{"formula": "Cl₄Cs₂Sr", "sg": "I4/mmm", "xc": "HSE06", "computed band gap [eV]": 6.25}
{"formula": "CuF₃Fr", "sg": "C222₁", "xc": "r2SCAN", "maximum magnetic moment on an individual atom [μ_B]": 0.73, "net magnetization [T]": 0.00, "lowest energy among non-FM spin configurations, referenced to FM [meV per magnetic atom]": -30}